DFT results

## GeSi3 (P31m), neutral Ge vacancy (site 2 of 2), 72-atom cell, Si-rich
DFT-PBEsol results
remark: doubtful
formation energy: 3.16 eV